Computed values

According to rev-vdW-DF2, the reaction Mo(NH)Br3* → Mo(HBr)NBr2* on Mo/N-terminated β-Mo2N(001) (remark: the program warned about an electronic state) has a dTS(N-H), breaking bond of 3.02 Å, a length of the forming Br-H bond in the transition state of 1.44 Å, an absolute value of the transition-state imaginary frequency, frozen slab of 105 cm⁻¹, a net Bader charge on the adsorbate in the activated complex of -0.82 e and an E_ZPE(TS) − E_ZPE(IS) of -0.11 eV.